DFT results

With HSE06, we obtain for interstitial Zn in α-TeO2 (P41212) a distance from the Zn atom to its nearest neighbour, O (charge -2) of 1.92 Å.